Computed values

Formula; Symmetry; Case; Theory; Remark; Result
tetragonal Au3Ca2Sr(101) surface; P4/mmm; slab thickness = 13.8 Å; WC; -; N(E) within ~0.2 eV of EF 0.639 states/eV per atom
monoclinic Sn3Au3Ca(110) surface; P21/m; slab thickness = 8.0 Å; HSE03; -; N(E) within ~0.2 eV of EF 0.310 states/eV per atom
orthorhombic CuCo6Ti5(001) surface; Immm; slab thickness = 6.0 Å; PBEsol; -; N(E) within ~0.2 eV of EF 1.046 states/eV per atom
PdNiAuIn2; P3m1; (11-20) surface, 4.3 Å film; r2SCAN; doubtful; N(E) within ~0.2 eV of EF 0.580 states/eV per atom
hexagonal GaCu2Y3Mg3(10-10) surface; P-62m; slab thickness = 12.9 Å; HISS; -; N(E) within ~0.2 eV of EF 0.510 states/eV per atom
tetragonal NiRh(100) surface; I41/amd; slab thickness = 3.6 Å; LDA; -; "N(E) within ~0.2 eV of EF 2.274 states/eV per atom; spin polarization near EF -17.31 %; maximum local spin moment 0.332 μB"
SnNi2Y2; -; (100)-oriented slab, film thickness ~7 Å, plane indexed on the ordered lattice, Ir replacing the outermost Ni atoms; PBEsol; doubtful; N(E) within ~0.2 eV of EF 0.697 states/eV per atom
hexagonal Ni2W; P6/mmm; -; BEEF-vdW; -; "N(E) within ~0.2 eV of EF 0.825 states/eV per atom; average vF 4.095 10⁵ m/s; GH 96.71 GPa; Young's modulus E in the Hill approximation 256.2 GPa; stiffness matrix element C11 401.3 GPa; stiffness matrix element C12 193.1 GPa"
ScRh3; Pm-3m; -; HISS; -; "N(E) within ~0.2 eV of EF 0.584 states/eV per atom; average vF 5.752 10⁵ m/s"
tetragonal Ag4Au5Pt; P4/mmm; -; r2SCAN; -; N(E) within ~0.2 eV of EF 0.280 states/eV per atom
tetragonal SnHf8(100) surface; I4/mmm; slab thickness = 14.2 Å; HSE06; -; N(E) within ~0.2 eV of EF 0.695 states/eV per atom
tetragonal InY8Se4(101) surface; I4/m; slab thickness = 7.5 Å; HISS; -; N(E) within ~0.2 eV of EF 0.512 states/eV per atom
orthorhombic SnZn5Ca6(001) surface; Immm; slab thickness = 7.7 Å; r2SCAN; -; N(E) within ~0.2 eV of EF 0.747 states/eV per atom
cubic GaPd2Mg(110) surface; Fm-3m; slab thickness = 8.7 Å; r2SCAN; -; N(E) within ~0.2 eV of EF 0.408 states/eV per atom
monoclinic GaPd6Ca2(001) surface; C2/m; slab thickness = 5.9 Å; r2SCAN+D3(BJ)-ATM; -; N(E) within ~0.2 eV of EF 0.275 states/eV per atom
rhombohedral In4Rh2Ir(10-11) surface; R-3m; slab thickness = 11.5 Å; SCAN+rVV10; -; N(E) within ~0.2 eV of EF 0.575 states/eV per atom